HSE06 gives Ba2SrPbSe4 (P2/m) (biaxially strained by +1.5% in the (001) plane) a calculated band gap of 2.86 eV.
LDA gives α-SnS (Pnma) a calculated band gap of 0.92 eV. Measurements on SnS (Pnma) find a band gap of 1.09 eV (orthorhombic, 300 K, direct).
r2SCAN gives Al3P2As (I-4m2) ((001) plane strained biaxially by +1.5%, remaining dimensions unchanged) a calculated band gap of 1.83 eV.
HSE06 predicts that Mg4Zn3O7 (I4/mmm) has a calculated band gap of 3.67 eV.
HSE06 gives CdZnSeTe (I2_12_12_1) (pressurized to 4 GPa) a calculated band gap of 1.76 eV.
HSE03+SOC predicts that TiW2 (Cmme) has a calculated band gap of 0.00 eV.
r²SCAN-L gives Ba2Bi2O2Te3 (C2/m) a calculated band gap of 1.47 eV.
CAM-B3LYP+SOC predicts that Sb2O5 (Fdd2) ((001) plane strained biaxially by +2%, remaining dimensions unchanged) has a calculated band gap of 5.33 eV. Measurements on Sb2O5 (phase not stated) find a band gap of 3.0 eV (anodic passive film on the metal).
WC predicts that InSnSb (P3m1) (ε_[0001] = -1.5%, uniaxial) has a calculated band gap of 0.00 eV.
r2SCAN gives Be3Cd5S8 (R3m) a calculated band gap of 2.08 eV.
HSE06 predicts that LiFeF4 (Cmmm) (ε_[100] = +0.8%, uniaxial) has a calculated band gap of 4.59 eV.
MN15 predicts that Ag2ZnSnS3Te (Cm) has a calculated band gap of 2.45 eV.